We ran PBEsol ΔSCF on r2SCAN+rVV10 geometries on a surface Co atom (bonded to 9 Co, and to C of the adsorbate; 0.1 Å above the adsorbate-free surface's top heavy atom; one of 3 alike) beside reacted CF2 (split into CF (on Co) and F (on Co)) on clean Co(0001) (1.19 nm⁻² coverage) (remark: its lab check passed, but had no case like this; other products may be lower; about the mean of a spin-split line) and found that its core-level Co 2p3/2 binding-energy shift (relative to the substrate's own line) is -0.05 eV.